Simulation summary

1. Li6NCl3 (space group P-3m1), S replacing Cl (S_Cl) (site 1 of 2), 1 out of 12: HSE06 hybrid DFT calculated E_LUMO − E_HOMO 0.000 eV
2. InGaAl2B2As6 (space group Pm): GGA-PBEsol mixing enthalpy with respect to Pm InAlBAs3 and Pm GaAlBAs3 2.062 meV atom⁻¹
3. RhCu5(10-10) slab (space group R32), slab thickness = 5.1 Å: r2SCAN meta-GGA work function Φ 4.5 eV
4. perovskite YFeO3(100) slab, slab thickness = 5.5 Å: HSE06 hybrid DFT (remark: doubtful: the run may have ended in a false, metastable or unconverged electronic or spin state) ionization potential (IP) 5.6 eV
5. Ag2HgGeS3Te (space group Cm), Bi replacing Te (Bi_Te), 1 out of 4: r2SCAN meta-GGA total magnetization of the cell 1 Bohr magnetons, maximum site-projected spin moment 0.278 Bohr magnetons
6. ScPb2BiO6 (space group P2_1/c), neutral missing Pb atom (v_Pb), vs. pure elements, 40 atoms/cell: HSE06 hybrid DFT (remark: doubtful: it includes the strain energy of another functional's geometry) E_f 3.8 eV
7. WMoRu5Co (space group Amm2), neutral missing Ru atom (v_Ru) (site 1 of 3), vs. pure elements, 32 atoms/cell: r2SCAN meta-GGA E_f 2.9 eV
8. Y8Ge3TeSe4 (space group R-3m), neutral interstitial B atom (B_i), 32-atom supercell: r2SCAN meta-GGA greatest distance moved by any host atom 0.300 Å